According to ωB97M-V/SMD//B3LYP-D4, the aqueous cleavage of the Si-Si bond of SiH(OSiH3)2-SiH3 (a cluster model of silicon's native oxide) by HF2⁻ with NH4⁺ (3 additional explicit water molecules, 1 M preassociated etchant, associative pathway) (remark: this method missed its lab check) has an electronic complexation energy (reactant complex minus separated reactants) of -19.0 kJ/mol, a ΔE_elec of TS1 (Si–F formation, 2 H transfers) vs. separated reactants of -10.1 kJ/mol, a ΔE_elec of the intermediate (adduct) vs. separated reactants of -35.6 kJ/mol, a second-TS electronic energy referenced to the separated reactants, Si-Si breaks with 2 H transferred of 9.5 kJ/mol and an electronic energy of the post-reaction complex with respect to the separated reactants of -189.0 kJ/mol.
At the r²SCAN level, an O atom (bonded to 4 In; to 3 In without the defect; 2.54 Å from the defect) at interstitial H (charge -1; as H on metal; nearest metals In at 1.8 Å, In at 2.0 Å, Ga at 2.9 Å, In at 3.1 Å and In at 3.3 Å) in amorphous oxide of In and Ga in the atomic ratio 3:1 (remark: such values missed their lab check; a learned potential made the glass; usually not the lowest form at this charge; the sign means little, as η is near 1) shows an electric quadrupole coupling constant C_Q of the O-17 nucleus of -1.07 MHz and an EFG asymmetry parameter η of 0.90.
At the G0W0@ωB97X-D3(BJ)//ωB97X-D3(BJ) level, gaseous InBr3(thf) (name: tribromo(tetrahydrofuran)indium) (remark: not checked against measurements) shows a binding energy of the occupied level numbered 14 from the HOMO, degenerate sets counted once of 18.2 eV, a binding energy of the occupied level numbered 15 from the HOMO, degenerate sets counted once of 20.9 eV, a binding energy of the occupied level numbered 16 from the HOMO, degenerate sets counted once of 20.9 eV, a binding energy of the occupied level numbered 17 from the HOMO, degenerate sets counted once of 23.1 eV, a binding energy of the occupied level numbered 18 from the HOMO, degenerate sets counted once of 23.6 eV and a binding energy of the occupied level numbered 19 from the HOMO, degenerate sets counted once of 24.9 eV.
At the HSE06 on r2SCAN geometries level, an O atom (bonded to 1 Ga and 3 Zn; 3.36 Å from the defect) at an O vacancy with one H 4.0 Å away (charge -1; as H on metal; the missing O was bonded to 1 Ga and 2 Zn; the metals nearest to the vacant site are Zn at 1.4 Å, Zn at 1.7 Å, Ga at 2.1 Å, Ga at 3.1 Å and Zn at 3.2 Å) in amorphous oxide of Ga and Zn in the atomic ratio 1:2 (remark: such values missed their lab check; a learned potential made the glass; metals trap two of the electrons, and in HSE06 such forms are almost never as stable as charge +1) shows an electric quadrupole coupling constant C_Q of the O-17 nucleus of -1.52 MHz.
According to PBEsol on r2SCAN geometries, Mn diffusion by exchange with a vacancy in cubic Sc-Al compound ScAl [Pm-3m, no. 221] (substitutional on the Al site, paired with V_Al) has a magnetic moment of the manganese atom in the minimum-energy configuration of 0 μ_B.
At the G0W0@ωB97X-D3(BJ)//ωB97X-D3(BJ) level, gaseous ZrH2F2 (name: difluorodihydridozirconium) (remark: not checked against measurements) shows a binding energy of the occupied level numbered 1 from the HOMO, degenerate sets counted once of 11.3 eV, a binding energy of the occupied level numbered 2 from the HOMO, degenerate sets counted once of 11.7 eV, a binding energy of the occupied level numbered 3 from the HOMO, degenerate sets counted once of 15.2 eV, a binding energy of the occupied level numbered 4 from the HOMO, degenerate sets counted once of 15.6 eV, a binding energy of the occupied level numbered 5 from the HOMO, degenerate sets counted once of 16.2 eV and a binding energy of the occupied level numbered 6 from the HOMO, degenerate sets counted once of 35.5 eV.
According to r2SCAN+rVV10 with HSE06 band edges, an Ar interstitial (Ar_i) in orthorhombic antimony trisulfide (under the most favourable growth conditions for the dopant, Δμ_Ar = 0 eV relative to the elemental phase) (remark: a lower state may be missing; not converged with the cell's size; not checked against measurements) has a defect formation energy at the valence band maximum (q = +1) of 2.04 eV, a defect formation energy at the valence band maximum (q = 0) of 1.78 eV, a defect formation energy at the valence band maximum (q = -2) of 4.91 eV and a formation energy with the Fermi level at midgap of 1.78 eV.
At the rev-vdW-DF2 level, H2* → 2 H* on Si-terminated tetragonal WSi2(112) with 7.2 F atoms per nm² preadsorbed (in-plane cell area 1.24 nm²) (remark: this method missed its lab check on clean surfaces' barriers; the surface itself rearranges; may include a further rebuilding of the surface) shows an activation energy from the adsorbed reactant of 1.03 eV, a reverse activation energy relative to the separately adsorbed products of 1.53 eV, a TS energy vs. gas-phase reactant of 0.94 eV and a transition-state destabilization relative to the clean surface, both energies referenced to the gas (positive = less stable) of 0.35 eV.
At the PBEsol on HSE06 geometries level, a defect pair of Fe replacing Ga and Zn replacing Ga (FeGa–ZnGa) in monoclinic gallium oxide (charge -1, spin 5/2, on the Ga site with 4 O at a mean 1.84 Å and the Ga site with 6 O at a mean 2.00 Å, about C1 symmetry, nucleus: O with 3 Ga at 1.86 to 2.08 Å and 1 Fe at 2.07 Å, 2.07 Å from the atom with the most spin) shows a Fermi contact hyperfine coupling a_iso of ¹⁷O of -10.1 MHz, an anisotropic ¹⁷O hyperfine coupling constant b (A∥ = a + 2b) of -3.00 MHz, an eQV_zz/h at the ¹⁷O nucleus of -2.76 MHz and an integrated spin magnetization in the atom's Voronoi volume of 0.097 electrons.
According to r2SCAN with half a core hole, an O atom (neighbours Zn at 1.95 Å (which has 4 O), Zn at 1.96 Å (4 O), Zn at 2.01 Å (4 O), In at 2.28 Å (7 O)) in amorphous oxide of In and Zn in the atomic ratio 1:2 (quenched structure 3, no defects, broadening of 1 eV, energy axis shifted so the ZnO peak matches experiment) (remark: such values missed their lab check; a learned potential made the glass) has an onset energy of the oxygen K-edge NEXAFS spectrum at the 0.25 Mb level of 531.57 eV, a centre of gravity of the oxygen K-edge X-ray absorption spectrum over 528–548 eV of 538.70 eV, a location of the 1st of 2 maxima in the O K-edge absorption cross-section of 534.0 eV and an absorption peak position E_peak at the O K edge (peak 2 of 2) of 538.0 eV.
At the LAK on r2SCAN geometries level, cubic BN (F-43m) doped with Ge on 1.56% of the N sites (1.3×10²¹ cm⁻³) (ordered neutral dopants, r2SCAN lattice parameters of the pristine host, site symmetry 3m, spin-orbit coupling neglected) (remark: not checked against measurements; another form is close in energy, and other methods may prefer it) shows a calculated ⟨E_IB⟩ − E_V of the lowest minority-spin gap impurity band of 1.89 eV, a calculated E_IB,bottom − E_V for the lowest minority-spin impurity band in the gap of 1.72 eV, a calculated upper edge of the lowest impurity band for minority spin in the forbidden gap relative to the valence-band top of 2.13 eV, an occupancy of the lowest minority-spin impurity band in the band gap of 100 %, a Ge weight of the lowest minority-spin impurity band in the band gap of 35 % and a lowest minority-spin in-gap IB weight on Ge's neighbors of 29 %.
At the PBE0-D3(BJ) on r2SCAN+rVV10 geometries level, the reaction B-N + HBr → B-Br + H-N of one molecule with one B-N bond in amorphous SiBCN network in which 8% of the atoms are hydrogen (simulation cell Si28B24N54C8H10) (for one typical 1.44 Å bond joining the target B (neighbors: 2 N, 1 C) to the leaving N (neighbors: 1 H, 2 B, angles to this bond 104° and 114°)) (remark: the glass is a bond-switching model; this glass's gap and easiest reactions may be those of defects; the molecule splits at another bond first) shows a calculated Γ-point band gap of the product supercell of 4.49 eV.
According to r²SCAN, N diffusion along the coincidence interface of Cu(111) with β-Si3N4(0001) (matched at 9:1 surface cells, rotated by 0°, Si3N4 strained by -0.3% and -0.3%) (remark: this method missed its lab check; an idealized interface) has an interstitial N E_m ∥ [-101] of 2.37 eV and an interstitial N E_m ∥ [1-21] of 2.37 eV.
At the ωB97M-V/C-PCM//B3LYP-D4 level, the aqueous cleavage of the Si-N bond of Si(OSiH3)2(NH2)-NHSiH3 (a cluster model of silicon oxynitride) by two HF (3 further explicit waters, etchant at 1 mol/L, its parts already together, associative path) (remark: this method missed its lab check) shows a relative Gibbs energy of the post-reaction complex (25 °C, separated reactants as zero) of -53.6 kJ/mol.
According to HSE06-D3(BJ)//r2SCAN+rVV10, the ligand transfer F* + SiHCl(CH3)2 → H* + SiFCl(CH3)2, which hands H to a top Al atom (originally bonded to 2 O and 2 F) on surface-fluorinated α-Al2O3(0001), 10.2 F nm⁻² (surface area of 1.37 nm² per cell) (remark: r2SCAN+rVV10 missed its lab check on barriers; the starting site has a lower form) has an activation energy E_a, referenced to the adsorbed state of 0.73 eV, an E_TS relative to the separated reactants of 0.18 eV and an activation energy of the reverse reaction, measured from the adsorbed products of 0.50 eV.
According to ωB97X-D3(BJ), the product complex of the gas-phase protolysis Cu(P(CH3)3)Cp + N2H4 → Cu(P(CH3)3)(NH2NH) + CpH (spin singlet) has a r(Cu–C) of the scissile bond of 2.05 Å, a Cu–C Mayer BO (bond cleaved in the reaction) of 1.04, a r(H–N) of the scissile bond of 2.77 Å, a H–N Mayer BO (bond cleaved in the reaction) of 0.02, a separation of the copper and nitrogen atoms between which the reaction forms a bond of 1.88 Å and a Mayer bond order of the Cu–N bond formed in the reaction of 0.75.